1. orthorhombic HoPt2Si (Pnma, no. 62): DFT (r2SCAN) R(450 nm) 48 %, R(550 nm) 50 %, R(633 nm) 51 %, R(650 nm) 50 %